Calculated properties

Ir_6 cluster adsorbed on W(110), unreacted with the surface by DFT-PBEsol (remark: the same calculation in r2SCAN+rVV10 missed its lab check) → energy of the heaped or upright form less the flat-lying form 3.35 eV
NH2/NH-terminated amorphous Si3N4 (4.3 NH2/nm², 4.3 NH/nm²), reaction C2H2N3* + H2 → triazole + H* at a full inhibitor layer of 1,2,4-triazole (bound by triazole + NH2* → C2H2N3* + NH3; 3.4 per nm²), supercell area of 1.16 nm² by optB88-vdW//r²SCAN+rVV10 (remark: r2SCAN+rVV10 missed its lab check on layers' densities and losses; its edge-sharing tetrahedra may be unusually reactive; one patch of a glass that a learned potential made; the slab has a lower form) → reaction barrier from the adsorbed state 2.94 eV, transition-state energy relative to the separated reactants 2.80 eV, E(separated products) − E(separated reactants) 0.95 eV